Calculated properties

compound, space group, system, method, remark, result
4H-SiC, P63mc, "vanadium (V, which isn't a vacancy) on Si's site next to interstitial C, 4H polytype, charge +2, spin 1/2, on the quasi-cubic site of Si, about Cs symmetry, nucleus: V with 5 C at 1.78 to 2.13 Å and 3 Si at 2.47 to 2.56 Å, part of the defect and with the most spin", DD-PBE0 on HSE06 geometries, -, spin density integrated over the atom's Voronoi cell 0.366 electrons
orthorhombic hafnium oxide (HfO2), Pca2_1, "Y_Hf–Zr_Hf, charge 0, spin 1/2, about C1 symmetry, nucleus: Hf with 7 O at 2.08 to 2.21 Å, 2.13 Å from the atom with the most spin", r2SCAN on HSE06 geometries, the electron may be partly the host's own, spin density integrated over the atom's Voronoi cell -0.009 electrons
monoclinic ZrO2, P21/c, "Cl on O's site next to La on Zr's site, charge +1, spin 1/2, on the O site with 3 Zr at a mean 2.09 Å, about C1 symmetry, nucleus: Cl with 2 O at 2.35 to 2.68 Å, 3 Zr at 2.49 to 2.97 Å and 1 La at 2.84 Å, part of the defect, 2.35 Å from the atom with the most spin", DFT-HSE06, this charge is never the stable one, spin density integrated over the atom's Voronoi cell 0.147 electrons; s contribution to the site's PAW-sphere spin magnetisation 0.010 electrons; PAW-sphere p spin population of the atom 0.113 electrons; integrated d spin density inside the atomic PAW sphere 0.005 electrons